* monoclinic ordered NiGe0.5Si0.5(0 1 0) surface in P2_1/m, 6.7-Å-thick slab: SevenNet-l3i5 (machine-learned potential) γ_surf 1.4 J/m^2
* ScZnSi in P-6m2: DFT (PBE) lattice constant a 4.188 Å, cell length c 3.263 Å